First-principles data

| compound | space group | system | theory | remark | result | experimental value |
|---|---|---|---|---|---|---|
| (110) ZnZr₈N₄ surface | I4/m, No. 87 | - | r2SCAN meta-GGA | - | work function φ 3.63 eV | - |
| Ni3Ge2Si | P21/c | (100) surface | r2SCAN meta-GGA | - | r²SCAN ΔE_ads(O) 0.66 eV; E_ads(H) − E_ads(O) (r2SCAN) -0.86 eV | - |
| Ag₃TaTe₄ | P4̄3m, No. 215 | - | DD-r²SCANH with spin-orbit coupling | - | theoretical electronic band gap 2.13 eV | - |
| AcVO₄ | Pnma, No. 62 | - | r²SCAN+rVV10 | - | total magnetic moment per atom 0.00 μ_B/atom | - |
| Ta7In2C6 | P-3m1 | - | r2SCAN meta-GGA | - | cohesive energy of the solid 7.66 eV atom⁻¹; density of states at the Fermi energy 0.257 per eV per atom | - |
| NiTi₂Mo₇S₁₈ | Cm, No. 8 | - | r2SCAN meta-GGA | - | volumetric mass density 4.50 g cm⁻³; energy relative to competing phases 73 meV atom⁻¹; cohesive energy of the solid 4.80 eV atom⁻¹; density of states at the Fermi energy 0.25 per eV per atom | - |
| Cs2TiO3 | Cmcm | - | r²SCAN+rVV10 | - | volumetric mass density 4.38 g cm⁻³; energy relative to competing phases 23 meV atom⁻¹; cohesive energy of the solid 5.16 eV atom⁻¹ | - |
| LiPbCu15Zn7Sn8S32 | P1 | - | r²SCANh | - | cell volume per atom 20.3 Å³/atom | - |
| Sc₂Tc | I4/mmm, No. 139 | - | r2SCAN meta-GGA | - | total magnetic moment per atom 0.00 μ_B/atom | - |
| GeS2 | P-3m1 | - | r²SCAN+rVV10 | - | volumetric mass density 3.80 g cm⁻³; energy relative to competing phases 115 meV atom⁻¹; cohesive energy of the solid 3.69 eV atom⁻¹ | GeS2 (phase not stated): density 3.01 g/cm³, cohesive energy 3.63 eV per atom (heats of formation) |
| NiThS₂ | P2₁/c, No. 14 | - | r²SCANh | - | cell volume per atom 18.9 Å³/atom | - |
| (110) Rh₂InAl surface | P4/mmm, No. 123 | - | r2SCAN meta-GGA | on (110), next to Rh | kinetic barrier to dissociation of surface-bound H₂ with the r2SCAN meta-GGA 0.02 eV; r2SCAN transition-state energy for H₂ dissociation -0.61 eV; r2SCAN dissociative adsorption energy of H₂ (adjacent fragments) -0.75 eV | - |
| Ca3N2 | P-1 | - | DFT (PBEsol) | - | cell volume per atom 18.5 Å³/atom | - |
| Ta3Ru8Al3Sn2 | Pm-3m | (211) surface | r²SCAN+rVV10 | - | work function φ 4.46 eV | - |
| Ti₁₅S₁₆ | Cm, No. 8 | - | r2SCAN meta-GGA | - | volumetric mass density 4.29 g cm⁻³; energy relative to competing phases 38 meV atom⁻¹; cohesive energy of the solid 5.41 eV atom⁻¹; density of states at the Fermi energy 0.24 per eV per atom | - |
| GdW₁₇S₃₆ | P6̄m2, No. 187 | - | r²SCAN+rVV10 | - | formation energy from the elements -0.90 eV atom⁻¹ | - |
| Zr₄Si₃As₄Te | Pmm2, No. 25 | - | r2SCAN meta-GGA | - | G 69 GPa; elastic modulus (E) 171 GPa | - |
| ZrFe₄Al₈ | I4/mmm, No. 139 | - | r2SCAN meta-GGA | - | total magnetic moment per atom 0.49 μ_B/atom | - |
| Ba₄Al₉ | I4/mmm, No. 139 | face: (0 0 1) | a learned potential, on slabs that it relaxed and DFT didn't | - | average surface energy of the equilibrium crystal shape from slabs relaxed with a machine-learned potential rather than DFT 0.48 J/m^2; fractional contribution of the dominant facet family to the Wulff surface area, using MLFF-relaxed rather than DFT-relaxed slabs 30 %; Wulff shape flatness (MLIP-relaxed slabs, no DFT relaxation) 1; elongation of the Wulff construction from slabs optimized with a machine learning interatomic potential but not with DFT 1.53; Wulff shape sphericity (MLIP-relaxed slabs, no DFT relaxation) 0.95; relative area of the {001} form in the equilibrium morphology (slabs optimised with a machine-learning force field, not by DFT) 0.00 % | - |
| Pd₂SbAs₂P | P2₁, No. 4 | - | r2SCAN meta-GGA | - | total magnetic moment per atom 0.00 μ_B/atom | - |
| BiSb₂I₉Br₆Cl₁₈ | P1̄, No. 2 | - | HSE06 hybrid DFT | - | theoretical electronic band gap 0.06 eV | - |
| uranium oxytetrafluoride | Cmc2₁, No. 36 | - | HSE06+D3 | - | total magnetic moment per atom 0.00 μ_B/atom | - |
| A15 V3Sb | Pm-3n | (210) surface | DFT (PBEsol) | - | surface energy σ 2.38 J/m^2 | - |
| Sc2BiSb | R-3m | (10-14) surface | r2SCAN meta-GGA | - | work function φ 4.20 eV | - |